First-principles data

We ran HSE06 hybrid DFT on Mg_C in C (Fd-3m, cubic) (charge 0, spin 1, about C3v symmetry, nucleus: C with 3 C at 1.49 Å and 1 Mg at 1.83 Å, 3.02 Å from the atom with the most spin) and found that its principal ¹³C hyperfine coupling constant of smallest magnitude is -3.36 MHz, its A(¹³C) principal value (second largest in magnitude) is -3.39 MHz, its ¹³C hyperfine tensor eigenvalue with the largest absolute value is -3.39 MHz and its core polarisation term of the ¹³C isotropic HFCC is 0.02 MHz.
We ran r2SCAN meta-GGA on a Zn atom (bonded to 4 O; 3.74 Å from the defect) at interstitial H (charge -1; as a hydroxyl; nearest metals Ga at 2.3 Å, Zn at 2.4 Å, Zn at 2.7 Å, Ga at 2.8 Å and In at 2.9 Å) in a-InGaZnO4 at a low density of 5.53 g/cm³ (remark: such values missed their lab check; a learned potential made the glass; metals trap two of the electrons, and in HSE06 such forms are almost never as stable as charge +1) and found that its ⁶⁷Zn C_Q is 23.7 MHz and its electric field gradient asymmetry parameter is 0.82.